Simulation summary

According to PBEsol, CdPt5Si in No. 123 has a formation enthalpy of -0.43 eV per atom.

According to PBEsol, LaAsS in No. 62 (remark: doubtful) has an extinction coefficient κ (λ = 589 nm) of 1.877.

At the rev-vdW-DF2 level, Ge5Te6 in No. 166 (+2% (0001) biaxial strain) shows a density of electronic states g(E) within roughly 0.4 eV on either side of the Fermi level of 0.527 states/eV per atom, an E(ε) − E(0) of 3.693 meV/atom and a mean in-plane normal stress in the tension-positive convention of 0.887 GPa.

According to PBEsol, PbO2 in C2/m has a computed band-gap energy of 0.00 eV. In experiments on PbO2 (β, P42/mnm), the optical gap is 1.7 eV.